{"formula": "HgIn", "sg": "R-3m", "case": "r2SCAN structure", "xc": "PBEsol + Boltzmann transport with a constant mean free path", "remark": "the same calculation in r2SCAN missed its lab check", "Hall carrier concentration nH at 295 K (from the magnitude of the mean RH) [×10²² cm⁻³]": 14.5, "carrier Hall mobility normalised to a mean free path of 1 nm at 295 K [cm²/(V s)]": 0.516}
{"formula": "PtBi₂", "sg": "P31m", "case": "r2SCAN structure", "xc": "r²SCAN + Boltzmann transport with a constant mean free path", "remark": "this method missed its lab check; without dispersion, so weakly bound layers or chains may lie too far apart", "Hall carrier concentration nH at 295 K (from the magnitude of the mean RH) [×10²² cm⁻³]": 0.774, "carrier Hall mobility normalised to a mean free path of 1 nm at 295 K [cm²/(V s)]": 2.76}
{"formula": "Pd₈In₂Se", "sg": "P4/mmm", "case": "r2SCAN structure", "xc": "HSE06 + Boltzmann transport with a constant mean free path", "remark": "the same calculation in r2SCAN missed its lab check", "Hall carrier concentration nH at 295 K (from the magnitude of the mean RH) [×10²² cm⁻³]": 1.42, "carrier Hall mobility normalised to a mean free path of 1 nm at 295 K [cm²/(V s)]": 1.67}
{"formula": "lacunar spinel GaTa₄Se₈", "case": "r2SCAN structure", "xc": "r²SCAN + spin-orbit coupling + Boltzmann transport with a constant mean free path", "remark": "the same calculation in r2SCAN missed its lab check", "Hall carrier concentration nH at 295 K (from the magnitude of the mean RH) [×10²² cm⁻³]": 0.383, "carrier Hall mobility normalised to a mean free path of 1 nm at 295 K [cm²/(V s)]": 2.71}
{"formula": "NbPSe", "sg": "Immm", "case": "r2SCAN structure, axes a < b < c", "xc": "r²SCAN + Boltzmann transport with a constant mean free path", "remark": "this method missed its lab check; so anisotropic that a polycrystal's value can lie far from the mean", "Hall carrier concentration nH at 295 K (from the magnitude of the mean RH) [×10²² cm⁻³]": 1.44, "carrier Hall mobility normalised to a mean free path of 1 nm at 295 K [cm²/(V s)]": 1.79}
{"formula": "La₂IrIn₈", "sg": "P4/mmm", "case": "r2SCAN structure", "xc": "r²SCAN + Boltzmann transport with a constant mean free path", "remark": "this method missed its lab check; so anisotropic that a polycrystal's value can lie far from the mean", "Hall carrier concentration nH at 295 K (from the magnitude of the mean RH) [×10²² cm⁻³]": 1.85, "carrier Hall mobility normalised to a mean free path of 1 nm at 295 K [cm²/(V s)]": 1.87}
{"formula": "Mg₄Ir₇As₆", "sg": "Im-3m", "case": "r2SCAN structure", "xc": "LAK + Boltzmann transport with a constant mean free path", "remark": "the same calculation in r2SCAN missed its lab check", "Hall carrier concentration nH at 295 K (from the magnitude of the mean RH) [×10²² cm⁻³]": 1.13, "carrier Hall mobility normalised to a mean free path of 1 nm at 295 K [cm²/(V s)]": 2.09}
{"formula": "LiIrB", "sg": "Fddd", "case": "r2SCAN structure, axes a < b < c", "xc": "LAK + Boltzmann transport with a constant mean free path", "remark": "the same calculation in r2SCAN missed its lab check", "Hall carrier concentration nH at 295 K (from the magnitude of the mean RH) [×10²² cm⁻³]": 1.74, "carrier Hall mobility normalised to a mean free path of 1 nm at 295 K [cm²/(V s)]": 0.648}
{"formula": "YAl", "sg": "Pm-3m", "case": "r2SCAN structure", "xc": "LAK + Boltzmann transport with a constant mean free path", "remark": "the same calculation in r2SCAN missed its lab check", "Hall carrier concentration nH at 295 K (from the magnitude of the mean RH) [×10²² cm⁻³]": 2.16, "carrier Hall mobility normalised to a mean free path of 1 nm at 295 K [cm²/(V s)]": 1.14}
{"formula": "Ti₃Rh₅", "sg": "Pbam", "case": "r2SCAN structure, axes c < a < b", "xc": "r²SCAN + spin-orbit coupling + Boltzmann transport with a constant mean free path", "remark": "the same calculation in r2SCAN missed its lab check", "Hall carrier concentration nH at 295 K (from the magnitude of the mean RH) [×10²² cm⁻³]": 1.91, "carrier Hall mobility normalised to a mean free path of 1 nm at 295 K [cm²/(V s)]": 1.72}
{"formula": "ZrNiP2", "sg": "P4/nmm", "case": "r2SCAN structure", "xc": "LAK + Boltzmann transport with a constant mean free path", "remark": "the same calculation in r2SCAN missed its lab check; so anisotropic that a polycrystal's value can lie far from the mean", "Hall carrier concentration nH at 295 K (from the magnitude of the mean RH) [×10²² cm⁻³]": 2.10, "carrier Hall mobility normalised to a mean free path of 1 nm at 295 K [cm²/(V s)]": 1.47}
{"formula": "Os₃Sn₇", "sg": "Im-3m", "case": "r2SCAN structure", "xc": "LAK + Boltzmann transport with a constant mean free path", "remark": "the same calculation in r2SCAN missed its lab check", "Hall carrier concentration nH at 295 K (from the magnitude of the mean RH) [×10²² cm⁻³]": 0.598, "carrier Hall mobility normalised to a mean free path of 1 nm at 295 K [cm²/(V s)]": 4.31}
{"formula": "Pt₂Sn₃", "sg": "P6₃/mmc", "case": "r2SCAN structure", "xc": "r²SCAN + spin-orbit coupling + Boltzmann transport with a constant mean free path", "remark": "the same calculation in r2SCAN missed its lab check; so anisotropic that a polycrystal's value can lie far from the mean", "Hall carrier concentration nH at 295 K (from the magnitude of the mean RH) [×10²² cm⁻³]": 6.44, "carrier Hall mobility normalised to a mean free path of 1 nm at 295 K [cm²/(V s)]": 0.604}
{"formula": "ZrNiAl-type HfRuP", "case": "r2SCAN structure", "xc": "PBEsol + Boltzmann transport with a constant mean free path", "remark": "the same calculation in r2SCAN missed its lab check; so anisotropic that a polycrystal's value can lie far from the mean", "Hall carrier concentration nH at 295 K (from the magnitude of the mean RH) [×10²² cm⁻³]": 0.788, "carrier Hall mobility normalised to a mean free path of 1 nm at 295 K [cm²/(V s)]": 5.03}
{"formula": "LiPdGa₂", "sg": "Fm-3m", "case": "r2SCAN structure", "xc": "r²SCAN + Boltzmann transport with a constant mean free path", "remark": "this method missed its lab check", "Hall carrier concentration nH at 295 K (from the magnitude of the mean RH) [×10²² cm⁻³]": 4.68, "carrier Hall mobility normalised to a mean free path of 1 nm at 295 K [cm²/(V s)]": 1.17}
{"formula": "HfRuGe", "sg": "P-62m", "case": "r2SCAN structure", "xc": "r²SCAN + spin-orbit coupling + Boltzmann transport with a constant mean free path", "remark": "the same calculation in r2SCAN missed its lab check; so anisotropic that a polycrystal's value can lie far from the mean", "Hall carrier concentration nH at 295 K (from the magnitude of the mean RH) [×10²² cm⁻³]": 0.716}